interstitial N at the coincidence interface of Al3Sc(111) with two sheets of graphene, solute density one per 0.87 nm², 3:16 coincidence cell, 30° rotation, graphene strained by 1.8% and 1.8% by r2SCAN+rVV10 (remark: not checked against measurements; an idealized interface, with no sites tried inside the graphene) → free-surface segregation energy from an interstitial site in bulk Al3Sc (negative if bound) (solute on the graphene fracture surface) 4.95 eV
interstitial O at the coincidence interface of Al3Sc(111) with O-terminated α-quartz SiO2(0001), one solute per 0.87 nm² of interface, lattice-matched at 3:4 surface cells with a 30° twist, mismatch strain of 1.7% and 1.7% taken up by SiO2 by r2SCAN (remark: not checked against measurements; an idealized interface, with no sites tried inside the SiO2; the partner has distorted; a lower structure may exist; the conductor would break within itself first; the fracture surfaces are metastable; the bare oxygen-rich face may have a lower form) → fracture-surface segregation energy of an interstitial solute relative to bulk Al3Sc, solute on the Al3Sc side (negative if bound) -1.52 eV
interstitial O atom at the TiN(111)/Al3Sc(111) coincidence interface with Ti termination on the TiN side, one solute per 0.87 nm² of interface, lattice-matched at 1:4 surface cells with a 0° twist, mismatch strain of -3.4% and -3.4% taken up by TiN by r2SCAN (remark: not checked against measurements; an idealized interface, with no sites tried inside the TiN; the conductor would break within itself first) → fracture-surface segregation energy of an interstitial solute relative to bulk Al3Sc, solute on the Al3Sc side (negative if bound) -1.67 eV
interstitial oxygen at the commensurate Ru(0001)/Al3Sc(111) interface, one impurity atom per 0.87 nm², near-coincidence match of 3:13 surface cells, in-plane rotation 16.1°, misfit accommodated by straining the ruthenium 2.7% and 2.7% by r2SCAN (remark: not checked against measurements; an idealized interface, with no sites tried inside the Ru; the conductor would break within itself first) → fracture-surface segregation energy of an interstitial solute relative to bulk Al3Sc, solute on the Al3Sc side (negative if bound) -1.68 eV
interstitial F at the coincidence interface of Al3Sc(111) with Ta-terminated WC-type TaN(0001), one solute atom per 0.87 nm², matched at 1:4 surface cells, rotated by 0°, TaN strained by -1.6% and -1.6% by r2SCAN (remark: not checked against measurements; an idealized interface, with no sites tried inside the TaN; the host has moments that may be an artifact; the conductor would break within itself first) → E_seg,FS (interstitial site in bulk Al3Sc, solute on the TaN fracture surface, negative if favourable) -3.06 eV
interstitial C at the metastable form of the coincidence interface of Al3Sc(111) with N-terminated wurtzite AlN(000-1), one solute per 1.16 nm² of interface, lattice-matched at 4:13 surface cells with a 13.9° twist, mismatch strain of 3.2% and 3.2% taken up by AlN by r2SCAN (remark: not checked against measurements; an idealized interface, with no sites tried inside the AlN; the clean interface may be only metastable; the conductor would break within itself first; the fracture surfaces are metastable; includes a transfer of charge that parted faces wouldn't have) → E_seg,FS (interstitial site in bulk Al3Sc, solute on the AlN fracture surface, negative if favourable) -2.02 eV